Simulation summary

## bulk CaO (space group Fm-3m), etch reaction CaO(s) + 2 CH3OH(g) → Ca(OCH3)2(g) + H2O(g)
RPBE//r2SCAN+rVV10 results
remark: only r2SCAN+rVV10 has a lab check's verdict
overall reaction energy per removed atom: 1.81 eV

## amorphous In-Ga-Zn oxide (In:Ga:Zn = 10:1:1), O atom (neighbours In at 2.11 Å (which has 4 O), In at 2.16 Å (5 O), In at 2.30 Å (5 O), In at 2.42 Å (6 O)), defect-free, quenched sample 6, 1 eV broadening, energy scale calibrated to ZnO's measured peak
LAK with a full core hole on r2SCAN geometries results
remark: not checked against measurements; a learned potential made the glass
O K-edge absorption cross section at the 1st of 3 peaks: 1.00 Mb
O K-edge absorption cross section at the 2nd of 3 peaks: 0.50 Mb
photoabsorption cross-section σ at the 3rd of 3 O K-edge peaks: 0.76 Mb

## bare Al(111) surface, ordered monolayer of the phosphonic acid C4H11O3P (R-PO(OH)2 → RPO3H* + ½ H2, R = butyl), surface density 4.15 molecules per nm², 2 in each cell
BEEF-vdW on rev-vdW-DF2 geometries results
remark: not checked against measurements; a thicker slab binds a little more weakly
reaction energy per molecule relative to the uncoated surface and gas-phase molecules (negative = favorable): -2.48 eV

## bare tetragonal SrTiO3(001), SrO-ended, ordered monolayer of the phosphonic acid C18H39O3P (R-PO(OH)2 → RPO3H* + H*, R = octadecyl, H* on a surface anion), surface density 2.2 molecules per nm², 2 in each cell
rev-vdW-DF2 results
remark: not checked against measurements; protons moved, so the layer isn't quite the equation's product; includes a rearrangement of the surface
reaction energy per molecule relative to the uncoated surface and gas-phase molecules (negative = favorable): -4.64 eV
SAM formation energy per area vs the unfunctionalized surface and gas-phase precursor (favorable when negative): -10.2 eV/nm²

## hexagonal ZrB<sub>2</sub> (space group #191), Y diffusing by the vacancy mechanism, substituting for Zr, as a complex with a vacant Zr site
RPBE on r2SCAN geometries results
remark: not checked against measurements; may not be converged with the cell's size
solute–vacancy binding enthalpy at 0 K (positive when the pair is bound): -0.15 eV

## C-doped AlAs (F-43m, 6.25% of Al sites substituted, 1.4×10²¹ cm⁻³), periodically repeated neutral dopants, lattice constants fixed at the undoped r2SCAN values, no SOC
HSE06 on r2SCAN geometries results
remark: not checked against measurements
computed band gap E<sub>g</sub> of the undoped host: 2.085 eV
computed energy gap change due to doping, between the band edges of host character: -0.060 eV

## c-SrTiO<sub>3</sub>:Mo (Pm-3m) with Mo_Ti on 12.5% of Ti sites, 2.1×10²¹ cm⁻³, periodically repeated neutral dopants, lattice constants fixed at the undoped r2SCAN values, no SOC
TASK on r2SCAN geometries results
remark: not checked against measurements; its carriers are neither clearly free nor bound
magnetic moment per dopant atom: 2 μB
Mo magnetic moment: 1.37 μB
magnetic moment on the ligands of Mo: -0.09 μB

## α-cristobalite SiO<sub>2</sub> (101) with silanol number α<sub>OH</sub> = 4.9 nm⁻² (single silanols), Cl atom (in Cl2Si; bonded to Si; accepting an H bond from O; one of 2 alike) of the adsorbed product of the step O-H* + O-SiCl3* → (O)2SiCl2* + HCl (earlier: SiCl4 binds at O-H and loses Cl as HCl), adsorbate coverage of 0.61 per nm²
HSE06 ΔSCF on r2SCAN+rVV10 geometries results
remark: not checked against measurements; the product may have lower forms
Cl 2p3/2 core-level shift (CLS) from the line of Cl bound to Si in gas-phase SiCl<sub>4</sub>: -0.25 eV